1. NbB2 [I41/amd]: DFT-PBEsol density 6.98 g/cm³, states at Fermi level 0.34 per eV per atom; vs experimental value: NbB2 (hexagonal, P6/mmm): density 6.97 g/cm³